Simulation summary

With DFT-PBEsol, we obtain for a (101)-oriented Y₈Ti surface [I4/mmm] (8.8 Å film) a density of states within about 0.2 eV of the Fermi level of 1.733 states/eV per atom.
Calculations on Si substituting for Ga in PbGaBO4 [Pnma] (1 in 4) with MACE-MPA-0 (machine-learned potential) yield a substitution energy of -1.50 eV.
With WC, we obtain for the neutral v_{La} defect (site 2 of 2) in La₈Si₅As [I-4] (28-atom cell) (remark: doubtful: the average over energy may be far from the value at the Fermi level itself, and can even change the other way) a density of states within about 0.4 eV of the Fermi level of 0.688 states/eV per atom.
With optB88-vdW, we obtain for the neutral Pb_{Fe} defect (site 2 of 2) in PbFe₂P₄O₁₄ [P-1] (42-atom cell) (remark: not the ground state) a net spin moment of the cell of 14 μB and a largest spin moment on one atom of 4.043 μB.
Calculations on La₂ZnCrO₆ [R-3] with DFT-r2SCAN yield a largest spin moment on one atom of 1.828 μB.
Calculations on a slab cut parallel to the (001) plane of Sc₂TaNbGe₂ (about 15 Å thick, with Zr for the outermost Sc) with DFT-PBEsol yield a density of states within about 0.2 eV of the Fermi level of 1.070 states/eV per atom.
Calculations on CrPd₅P [P4/mmm] with BLYP yield a density of states within about 0.4 eV of the Fermi level of 0.681 states/eV per atom, a spin polarisation near the Fermi level of 67.53 % and a largest spin moment on one atom of 3.478 μB.
Calculations on the (010) surface of ScHf2NiCu2Al3 [Amm2] (22.3 Å film) with DFT-r2SCAN yield a density of states within about 0.2 eV of the Fermi level of 0.596 states/eV per atom.
Calculations on a neutral Br vacancy (site 2 of 2) in TiBr2 [C2/m] (36-atom cell) with GAM yield a net spin moment of the cell of 1 μB and a largest spin moment on one atom of 0.890 μB.
Calculations on the Ag_{Mg} defect in CaTi2O4-type MgAl₂O₄ (1 in 10) with DFT-r2SCAN yield a substitution energy of 6.95 eV.
With r2SCAN+SOC, we obtain for a (11-20)-oriented TiNbMo₂N₄ surface [P-6m2] (4.3 Å film) a work function of 3.74 eV.
Calculations on a neutral P vacancy in a sheet of AuPS2 (32-atom cell) with DFT-r2SCAN yield a height between the outermost atoms of 3.244 Å, a mean outward shift of the defect site's first shell of neighbours of -0.197 Å and a largest shift of a host atom of 1.345 Å.